DFT results

| Crystal | Space group | System | Functional | Result |
|---|---|---|---|---|
| Cu5Nb3 | P4/mmm | - | GAM | calculated VBM–CBM gap 0.00 eV |
| C4H5NO3 | P212121 | - | DFT (LDA) | electron effective mass m* 9.12 m_0 |
| Be2HgSe3TeZn | Cm | (001) biaxial strain, ε = +0.8% | DFT (r2SCAN) | electron effective mass m* 0.15 m_0 |
| Ga7NP3As3 | R3m | - | GFN1-xTB (tight binding) | mean atomic volume 21.7 Å³ per atom |
| Al3Ga3N7Sc | Cm | -4.5% [010] uniaxial strain | hybrid DFT (HSE06) | calculated direct band gap 3.958 eV |
| ordered Hf1.5Ti0.5N | Amm2 | (001) biaxial strain, ε = +0.5% | DFT (r2SCAN) | lattice parameter a 3.209 Å; unit-cell parameter b 7.551 Å; cell length c 7.251 Å; calculated density 11.55 g/cm^3; average nearest-neighbor distance 2.165 Å; smallest first-neighbour distance of titanium 2.114 Å |
| C2N2V3Zr | P-6m2 | - | PET-OMat-S (machine-learned potential) | arithmetic mean of the Voigt and Reuss shear moduli 148.9 GPa; polycrystalline Young's modulus (Hill) 378.1 GPa; elastic stiffness constant C11 448.9 GPa; elastic stiffness constant C12 115.1 GPa; elastic stiffness constant C13 200.3 GPa; elastic stiffness constant C33 585.2 GPa |
| PdScSn2 | P4/nmm | - | PET-OMat-S (machine-learned potential) | elastic stiffness constant C44 30.58 GPa; Voigt-Reuss-Hill Poisson ratio ν_VRH 0.322; polycrystalline longitudinal elastic wave velocity v_l 3.794 km/s; polycrystalline transverse sound velocity 1.945 km/s; Debye characteristic temperature from elastic data 234.0 K |